Computed values

Within r2SCAN, triclinic In7Ga8Al16IrO48 (space group #1) is found to have an E_f of -2.52 eV/atom.

Within r2SCAN, rhombohedral K4B9C14N5 (space group #146) is found to have an E_f of -0.53 eV/atom.

Within r2SCAN, a (101) slab of tetragonal Ta4MnSi3 (space group #140) is found to have a surface energy σ of 2.74 J/m2.

Within HSE06, trigonal CaGeSCl (space group #164) is found to have a computed smallest valence-to-conduction band separation at the same k-point of 0.70 eV and a computed Eg (with SOC) of 0.62 eV.

A (11-2) slab of monoclinic Lu2MgGeO6 (space group #14) (against: GaAs) was studied in HSE06, as a correction to r2SCAN, where its HSE06-calculated ionization energy (IE) equals 8.19 eV and its HSE06 electron affinity equals 1.63 eV.

Within vdW-DF3-opt2, tetragonal TaNbS (space group #129) is found to have an E_f of -0.72 eV/atom.

Within r2SCAN, hexagonal Ca2PbF6 (space group #174) is found to have an E_f of -3.64 eV/atom.

Within r2SCAN+rVV10, orthorhombic PbSbTeSeI (space group #62) is found to have a density of 6.50 g/cm3, a signed distance to the hull of all other phases (positive above) of 32 meV per atom and a cohesive energy Ec of 2.93 eV/atom.